Computed values

| Compound | Case | Functional | Remark | Trap energy ET − EV for the +1/0 transition, with respect to the a-InGaZn4O7 valence band [eV] |
|---|---|---|---|---|
| near-interfacial C_i defect in an a-HfO2/a-InGaZn4O7 stack | 1.1 Å into the amorphous InGaZn4O7 from interface 2, bonded to 3 O at charge +4, bonded to 1 In + 2 O at charge 0 | TASK | one site in one model; a metastable level in HSE06; the glass itself may hold the carrier; includes a wider rearrangement of the stack; the defect moves or rebonds away from this site; not converged with the cell's size; the same calculation in HSE06 missed its lab check | 1.47 |